Computed values

crystal & space group & system & theory & remark & result \\
\hline
RuIr & P-6m2 & (11-20) surface, 8.1 Å film & PBEsol & - & mean nearest-neighbour (NN) spacing 2.569 Å; extent of the slab's atomic coordinates along the surface normal 6.526 Å; smallest interatomic separation 2.568 Å \\
CuNi2 & P-3m1 & - & PBE & - & cell parameter a 2.505 Å; cell parameter along the c axis 6.178 Å; mass per unit volume 8.946 g/cm³; mean nearest-neighbour (NN) spacing 2.486 Å; smallest interatomic separation 2.477 Å \\
C15 Ir2Y & Fd-3m & neutral Ir-site vacancy (V(Ir)), periodic cell with 24 atoms & LDA & - & electronic DOS in a window of about ±0.4 eV centered on the Fermi energy 0.729 states/eV per atom \\
GaYO3 & R32 & - & PBE & doubtful: it includes the strain energy of another functional's geometry & E_f -2.5 eV per atom \\
PtCrSb2 & P-3m1 & - & PBE & - & electronic DOS in a window of about ±0.2 eV centered on the Fermi energy 0.565 states/eV per atom; mean magnitude of the group velocity on the Fermi surface 5.328 10⁵ m/s; near-E_F spin polarization -1.97 %; maximum atom-resolved spin moment 3.605 μ_B \\
As4TeSe5 & - & free-standing 2D crystal & HSE06@PBE & doubtful & CBM depth below vacuum 3.4 eV \\
AlGaN2 & P1 & C incorporated on the N sublattice (C(N)) (site 3 of 6), 1 out of 12 & LAK & - & cell spin magnetic moment 1 μ_B; maximum atom-resolved spin moment 0.332 μ_B \\
ZnMgTe2(11-20) & P3m1 & 6.6 Å thin film & PBEsol & - & VBM depth below vacuum 5.6 eV \\
Ta4N4SeS3 & I4mm & - & PBEsol & - & cell parameter a 5.024 Å; cell parameter along the c axis 12.21 Å \\
Ru2YP2(100) & I4/mmm & 6.0 Å thin film & AM05 & - & electronic DOS in a window of about ±0.2 eV centered on the Fermi energy 0.567 states/eV per atom \\
Al2V3TiC2(11-20) & P3m1 & 5.8 Å thin film & revPBE & - & WF 3.3 eV \\
Al2Ga3Sb5(11-20) & R3m & 8.7 Å thin film & LAK & doubtful: it includes the strain energy of another functional's geometry & surface energy σ 0.6 J m-2 \\
ZnGeN2(11-20) & R3m & 8.1 Å thin film & PBE & - & mean nearest-neighbour (NN) spacing 1.864 Å; extent of the slab's atomic coordinates along the surface normal 7.012 Å; smallest interatomic separation 1.755 Å \\
VTaN & P4/nmm & - & PET-OMat-S (machine-learned potential) & - & bulk elastic modulus 269 GPa \\
Sn2HfS4Se2 & - & free-standing 2D crystal & HSE06 & - & theoretical widest band gap in the vicinity of the Fermi level 1.508 eV; theoretical E_LUMO − E_HOMO 1.508 eV \\
MoN & P63/mmc & neutral Mo vacancy (site 1 of 2), under -0.8% of biaxial strain in the (0001) plane, 32-atom cell, Mo-rich & r2SCAN & - & defect formation energy 1.1 eV \\
Mo3NaSe3(0001) & P6_3/m & 11.2 Å thin film & PBEsol & - & surface energy σ 1.1 J m-2 \\
MoP(11-20) & P-6m2 & 4.8 Å thin film & MACE-MPA-0 (machine-learned potential) & - & surface energy σ 2.3 J m-2 \\
GeSb2SeTe3 & - & sheet & PBEsol & doubtful & VBM depth below vacuum 5.7 eV \\
ZnMgO2 & R-3m & neutral Mg-site vacancy (V(Mg)), periodic cell with 28 atoms & PBEsol & - & mean radial shift ⟨Δr⟩ of the defect's first neighbours (negative if inward) 0.178 Å; greatest distance moved by any host atom 0.181 Å \\
GeSi4C & Imm2 & neutral Si-site vacancy (V(Si)) (site 1 of 4), periodic cell with 30 atoms & PBEsol & - & electronic DOS in a window of about ±0.4 eV centered on the Fermi energy 0.072 states/eV per atom \\
Sn3PtSe8 & C2/m & sheet, 2 layers & rev-vdW-DF2 & - & CBM depth below vacuum 5.2 eV \\
Al6VY & I4mm & - & PET-OMat-S (machine-learned potential) & - & bulk elastic modulus 88 GPa \\
SnTaSe4 & P2/m & free-standing 2D crystal, 1-layer-thick film & LDA & doubtful: it includes the strain energy of another functional's geometry & E_f -0.5 eV per atom \\